{"compound": "Mn2CoGa", "space_group": "F-43m, #216", "system": "Si on the Ga site (Si(Ga)), on 1 of 8 sublattice sites", "method": "r2SCAN meta-GGA", "average DOS within approximately ±0.4 eV of the Fermi level [states/eV per atom]": 0.345, "spin polarization near the Fermi level [%]": 21.81, "total spin magnetic moment of the cell [μB]": 65, "largest local magnetic moment (spin contribution) [μB]": 3.608}
{"compound": "SrLa3Au4", "space_group": "P4/mmm, #123", "system": "neutral Sr on the La site (Sr(La)) (site 2 of 3), 32-atom host supercell", "method": "r2SCAN meta-GGA", "average DOS within approximately ±0.4 eV of the Fermi level [states/eV per atom]": 0.731}